Calculated properties

bct C (I4/mmm, tetragonal) | GFN1-xTB (tight binding) | electron effective mass m*: 0.59 m₀; vs experimental value: C (diamond, Fd-3m): electron mass = 0.386 m_e (single crystal, conductivity, time-resolved cyclotron resonance)
NbWMoC3 (Amm2, orthorhombic) | DFT-PBE | density of states within about 0.2 eV of the Fermi energy: 0.493 states/eV per atom
orthorhombic RuB2 | DFT-PBEsol | density of states within about 0.2 eV of the Fermi energy: 0.210 states/eV per atom
MoReSn2S8 (Pmm2, orthorhombic), Sn_S× (next to 1 Mo and 2 Sn), relative to the pure elements, supercell of 24 atoms | rev-vdW-DF2 | energy of formation: -0.06 eV